First-principles data

formula	system	method	remark	QCC C_Q for In-115 [MHz]
low-density non-crystalline InGaZnO4 (mass density 5.24 g/cm³)	In atom (bonded to 5 O at 2.07 to 2.25 Å), defect-free, quenched sample 6	r²SCAN with semicore states	such values missed their lab check, which had only other elements; a learned potential made the glass	-323